First-principles data

oxygen vacancy (V_O) close to the interface between amorphous Al2O3 and amorphous InGa3Zn2O8, at a depth of 4.0 Å in amorphous InGa3Zn2O8 from interface 1, with 2 Ga and 1 In nearest neighbors
functional: r²SCAN
remark: one site in one model; a nearby site is lower; a lower state of another sort isn't counted; not converged with the cell's size; a lower structure may be missing; the same calculation in HSE06 missed its lab check
defect effective U parameter centered on charge state +1: -0.47 eV

the product complex of the gas-phase reaction Hf(MeCp)2(CH3)2 + HOSiH2OSiH2OH → Hf(OSiH2OSiH2OH)(MeCp)(CH3)2 + MeCpH, singlet; second reactant: a molecular model of a pair of neighbouring silanols; surface modeled: silica; MeCpH: 1-methylcyclopentadiene
functional: r²SCAN-D4//ωB97X-D3(BJ)
remark: not checked against measurements
ΔH(298 K) relative to separated reactants: -60.0 kJ/mol

IrY3 [#62], structure optimized with r2SCAN, axes chosen so that b > a > c
functional: LAK + Boltzmann transport with a constant relaxation time
remark: the same calculation in r2SCAN missed its lab check on Hall coefficients for a constant mean free path; a component's sign depends on the scattering that is assumed
ordinary R_H (B ∥ a, B → 0, 295 K): 9.66 ×10⁻¹⁰ m³/C
normal Hall coefficient at 295 K (low field along b, negative for n-type conduction): -1.55 ×10⁻¹⁰ m³/C
low-field ordinary Hall coefficient R_H at 295 K for B ∥ c: 10.7 ×10⁻¹⁰ m³/C
ordinary Hall effect (OHE) coefficient averaged over orientations at 295 K (weak field, negative for electrons): 6.28 ×10⁻¹⁰ m³/C

CoSi2 [Fm-3m], Fe on Co's site
functional: r²SCAN
remark: not checked against measurements
E_f − E_f,min for Fe sites, Co-rich limit bounded by zero native defect formation energy: 0.73 eV
E_f − E_f,min for Fe sites, Si-rich limit bounded by zero native defect formation energy: 0.00 eV
formation energy relative to the most stable Fe site, at the midpoint of the chemical potential range: 0.26 eV

splitting of a free, rearranged HfH3Cl⁺ ion into neutral HfH2Cl and a singly charged hydrogen cation
functional: ωB97M-V//ωB97X-D3(BJ)
remark: not checked against measurements
reaction energy for dissociation at 0 K: 7.75 eV

clean (100)-oriented TiN surface, reaction [C2F3O2]* + Ru(EtCp)2 → EtCp* + [C2F3O2]Ru(EtCp)* (Ru(EtCp)2 = bis(ethylcyclopentadienyl)ruthenium) at a full inhibitor layer of CF3COOH (bound by CF3COOH → C2O2F3* + ½ H2; 5.6 per nm²), surface cell area 1.78 nm², p = 10 Pa
functional: transition-state theory on optB88-vdW//r²SCAN+rVV10
remark: not checked against measurements; from a constrained structure, not a true saddle; with estimated vibrations
log10 k_fwd (k_fwd in s⁻¹, adsorbed reactant) at 250 °C: -61.3

SiGe (space group F-43m) doped with 7.3×10²⁰ cm⁻³ B occupying 3.12% of the Ge sublattice, chemically ordered alloy, periodic neutral impurities, r2SCAN lattice of the undoped host, spin-orbit coupling neglected
functional: HSE06 on r²SCAN geometries
remark: this method missed its lab check
optical effective mass of holes m*_opt: 0.324 m₀
Drude plasma frequency: 1.77 eV

Cl⁻ + SeOCl⁺ ion-pair channel of gas-phase SeOCl2 under electron impact
functional: ωB97M-V//ωB97X-D3(BJ)
remark: not checked against measurements
reaction threshold energy from thermochemistry at 0 K: 8.13 eV